First-principles data

amorphous InGaZnO4 of low density (5.53 g/cm³), O atom (of a hydroxyl; neighbours Ga at 1.88 Å (which has 4 O), In at 2.18 Å (5 O); H at 0.988 Å; 0.99 Å from the defect) at interstitial H (charge +1; as a hydroxyl; nearest metals Ga at 2.3 Å, In at 2.8 Å, In at 2.9 Å, In at 3.2 Å and In at 3.3 Å), 1 eV broadening, energy scale calibrated to ZnO's measured peak by LAK with a full core hole on r2SCAN geometries (remark: not checked against measurements; a learned potential made the glass) => O K-edge XANES peak height (absolute cross section, peak 1 of 4) 0.89 Mb, O K-edge absorption cross section at the 2nd of 4 peaks 1.20 Mb, σ_peak (O K-edge XAS, peak 3 of 4) 1.16 Mb, O K-edge XAS intensity at the top of peak 4 of 4 (as a cross section) 0.77 Mb
a-InGaZnO (In:Ga:Zn = 1:3:6), O atom (of a hydroxyl; neighbours Ga at 1.89 Å (which has 4 O), Zn at 2.06 Å (4 O); H at 0.965 Å; 0.97 Å from the defect) at interstitial H (charge +1; as a hydroxyl; nearest metals Ga at 2.4 Å, Zn at 2.6 Å, Zn at 2.7 Å, Zn at 2.8 Å and Ga at 3.2 Å), 1 eV broadening applied, energy calibrant: measured ZnO peak by r2SCAN with half a core hole (remark: not checked against measurements; a learned potential made the glass) => O K-edge XANES peak height (absolute cross section, peak 1 of 2) 1.18 Mb, O K-edge absorption cross section at the 2nd of 2 peaks 0.84 Mb
a-InGaZnO (In:Ga:Zn = 2:1:2), O atom (neighbours Zn at 1.94 Å (which has 4 O), Zn at 2.05 Å (4 O), In at 2.15 Å (6 O), In at 2.21 Å (5 O)), non-defective cell, melt-quench realization 4, spectrum broadened by 1 eV, photon energies calibrated using the experimental ZnO peak by LAK with a full core hole on r2SCAN geometries (remark: not checked against measurements; a learned potential made the glass) => O K-edge XANES peak height (absolute cross section, peak 1 of 2) 0.79 Mb, O K-edge absorption cross section at the 2nd of 2 peaks 1.07 Mb
a-InGaZnO (In:Ga:Zn = 5:1:3), mean spectrum of 8 random O atoms, non-defective cell, melt-quench realization 3, spectrum broadened by 1 eV, photon energies calibrated using the experimental ZnO peak by r2SCAN with half a core hole (remark: not checked against measurements; a learned potential made the glass) => O K-edge XANES peak height (absolute cross section, peak 1 of 2) 0.94 Mb, O K-edge absorption cross section at the 2nd of 2 peaks 0.83 Mb
a-InGaZnO (In:Ga:Zn = 1:1:2), O atom (neighbours Zn at 1.94 Å (which has 4 O), Zn at 2.10 Å (5 O), In at 2.18 Å (5 O), In at 2.30 Å (6 O)), non-defective cell, melt-quench realization 3, spectrum broadened by 1 eV, photon energies calibrated using the experimental ZnO peak by LAK with a full core hole on r2SCAN geometries (remark: not checked against measurements; a learned potential made the glass) => O K-edge XANES peak height (absolute cross section, peak 1 of 2) 0.75 Mb, O K-edge absorption cross section at the 2nd of 2 peaks 1.12 Mb
a-InGaZnO (In:Ga:Zn = 3:1:1), O atom (of a hydroxyl; neighbours In at 2.12 Å (which has 5 O), In at 2.31 Å (6 O); H at 0.979 Å; 0.98 Å from the defect) at interstitial H (charge +1; as a hydroxyl; nearest metals In at 2.5 Å, Ga at 2.6 Å, In at 2.7 Å, In at 2.7 Å and In at 2.8 Å), 1 eV broadening applied, energy calibrant: measured ZnO peak by LAK with a full core hole on r2SCAN geometries (remark: not checked against measurements; a learned potential made the glass) => O K-edge XANES peak height (absolute cross section, peak 1 of 3) 0.98 Mb, O K-edge absorption cross section at the 2nd of 3 peaks 1.03 Mb, σ_peak (O K-edge XAS, peak 3 of 3) 0.40 Mb
a-InGaZnO (In:Ga:Zn = 1:1:4), O atom (neighbours Ga at 1.82 Å (which has 4 O), Zn at 1.89 Å (4 O), Zn at 1.94 Å (4 O)), non-defective cell, melt-quench realization 4, spectrum broadened by 1 eV, photon energies calibrated using the experimental ZnO peak by r2SCAN with half a core hole (remark: not checked against measurements; a learned potential made the glass) => O K-edge XANES peak height (absolute cross section, peak 1 of 2) 1.30 Mb, O K-edge absorption cross section at the 2nd of 2 peaks 0.93 Mb
amorphous In-Ga-Zn oxide (In:Ga:Zn = 5:1:6), O atom (neighbours Ga at 1.86 Å (which has 4 O), Zn at 1.99 Å (4 O), Zn at 2.00 Å (5 O), In at 2.42 Å (6 O); 2.08 Å from the defect) at an O vacancy (charge +2; the missing O was bonded to 2 In and 2 Zn; nearest metals Zn at 2.3 Å, In at 2.4 Å, Zn at 2.5 Å, In at 2.6 Å and Zn at 3.0 Å), 1 eV broadening, energy scale calibrated to ZnO's measured peak by r2SCAN with half a core hole (remark: not checked against measurements; a learned potential made the glass) => O K-edge XANES peak height (absolute cross section, peak 1 of 3) 1.23 Mb, O K-edge absorption cross section at the 2nd of 3 peaks 0.90 Mb, σ_peak (O K-edge XAS, peak 3 of 3) 0.58 Mb
amorphous In-Ga oxide (In:Ga = 1:1), O atom (neighbours Ga at 1.83 Å (which has 4 O), In at 2.14 Å (4 O), In at 2.17 Å (6 O); 2.18 Å from the defect) at an O vacancy (charge +2; the missing O was bonded to 1 In and 2 Ga; nearest metals Ga at 2.3 Å, Ga at 2.3 Å, Ga at 2.6 Å, Ga at 2.8 Å and In at 3.1 Å), 1 eV broadening, energy scale calibrated to ZnO's measured peak by r2SCAN with half a core hole (remark: not checked against measurements; a learned potential made the glass) => O K-edge XANES peak height (absolute cross section, peak 1 of 5) 1.00 Mb, O K-edge absorption cross section at the 2nd of 5 peaks 0.98 Mb, σ_peak (O K-edge XAS, peak 3 of 5) 1.01 Mb, O K-edge XAS intensity at the top of peak 4 of 5 (as a cross section) 0.78 Mb, O K-edge XAS intensity at the top of peak 5 of 5 (as a cross section) 0.47 Mb
amorphous In-Ga-Zn oxide (In:Ga:Zn = 10:1:1), O atom (neighbours Ga at 1.88 Å (which has 4 O), In at 2.09 Å (5 O), In at 2.18 Å (5 O), In at 2.58 Å (6 O); 2.48 Å from the defect) at an O vacancy (charge +2; the missing O was bonded to 3 In; nearest metals In at 2.3 Å, In at 2.3 Å, In at 2.5 Å, In at 3.1 Å and In at 3.2 Å), 1 eV broadening, energy scale calibrated to ZnO's measured peak by LAK with a full core hole on r2SCAN geometries (remark: not checked against measurements; a learned potential made the glass) => O K-edge XANES peak height (absolute cross section, peak 1 of 3) 0.85 Mb, O K-edge absorption cross section at the 2nd of 3 peaks 0.82 Mb, σ_peak (O K-edge XAS, peak 3 of 3) 0.37 Mb
a-InGaZnO (In:Ga:Zn = 4:1:1), O atom (neighbours Ga at 1.85 Å (which has 5 O), In at 2.03 Å (4 O), In at 2.14 Å (6 O)), non-defective cell, melt-quench realization 2, spectrum broadened by 1 eV, photon energies calibrated using the experimental ZnO peak by r2SCAN with half a core hole (remark: not checked against measurements; a learned potential made the glass) => O K-edge XANES peak height (absolute cross section, peak 1 of 3) 1.05 Mb, O K-edge absorption cross section at the 2nd of 3 peaks 0.89 Mb, σ_peak (O K-edge XAS, peak 3 of 3) 0.80 Mb
a-InGaZnO (In:Ga:Zn = 4:2:3), O atom (neighbours In at 2.03 Å (which has 6 O), In at 2.07 Å (5 O), In at 2.08 Å (5 O)), non-defective cell, melt-quench realization 1, spectrum broadened by 1 eV, photon energies calibrated using the experimental ZnO peak by r2SCAN with a full core hole (remark: not checked against measurements; a learned potential made the glass) => O K-edge XANES peak height (absolute cross section, peak 1 of 3) 1.02 Mb, O K-edge absorption cross section at the 2nd of 3 peaks 0.65 Mb, σ_peak (O K-edge XAS, peak 3 of 3) 0.68 Mb
In₂O₃ in the amorphous state, O atom (neighbours In at 2.14 Å (which has 6 O), In at 2.21 Å (6 O), In at 2.31 Å (6 O), In at 2.31 Å (6 O)), non-defective cell, melt-quench realization 3, spectrum broadened by 1 eV, photon energies calibrated using the experimental ZnO peak by r2SCAN with half a core hole (remark: not checked against measurements; a learned potential made the glass) => O K-edge XANES peak height (absolute cross section, peak 1 of 3) 1.12 Mb, O K-edge absorption cross section at the 2nd of 3 peaks 1.14 Mb, σ_peak (O K-edge XAS, peak 3 of 3) 0.54 Mb
amorphous indium gallium oxide with an atomic In:Ga ratio of 3:1, O atom (neighbours In at 2.04 Å (which has 4 O), In at 2.06 Å (5 O), In at 2.09 Å (5 O); 2.54 Å from the defect) at an O vacancy (charge 0; the missing O was bonded to 2 In and 1 Ga; nearest metals Ga at 1.6 Å, In at 2.2 Å, In at 2.6 Å, Ga at 3.0 Å and In at 3.6 Å), 1 eV broadening applied, energy calibrant: measured ZnO peak by r2SCAN with half a core hole (remark: not checked against measurements; a learned potential made the glass) => O K-edge XANES peak height (absolute cross section, peak 1 of 2) 1.29 Mb, O K-edge absorption cross section at the 2nd of 2 peaks 0.81 Mb
amorphous In-Zn oxide (In:Zn = 1:1), O atom (of a hydroxyl; neighbours In at 2.12 Å (which has 5 O), In at 2.16 Å (5 O), Zn at 2.46 Å (5 O); H at 1.040 Å; 1.04 Å from the defect) at interstitial H (charge +1; as a hydroxyl; nearest metals Zn at 2.4 Å, In at 2.5 Å, Zn at 2.6 Å, In at 2.7 Å and Zn at 2.7 Å), 1 eV broadening, energy scale calibrated to ZnO's measured peak by r2SCAN with half a core hole (remark: not checked against measurements; a learned potential made the glass; includes a lasting rearrangement of the glass) => O K-edge XANES peak height (absolute cross section, peak 1 of 4) 0.68 Mb, O K-edge absorption cross section at the 2nd of 4 peaks 0.72 Mb, σ_peak (O K-edge XAS, peak 3 of 4) 1.44 Mb, O K-edge XAS intensity at the top of peak 4 of 4 (as a cross section) 0.52 Mb
a-InGaZnO (In:Ga:Zn = 3:1:2), O atom (of a hydroxyl; neighbours Ga at 1.91 Å (which has 4 O), Zn at 1.92 Å (4 O); H at 0.988 Å; 0.99 Å from the defect) at interstitial H (charge +1; as a hydroxyl; nearest metals Zn at 2.2 Å, Ga at 2.5 Å, Ga at 2.8 Å, Zn at 2.8 Å and In at 3.0 Å), 1 eV broadening applied, energy calibrant: measured ZnO peak by LAK with a full core hole on r2SCAN geometries (remark: not checked against measurements; a learned potential made the glass) => cross-section at the top of the only O K-edge NEXAFS peak 1.48 Mb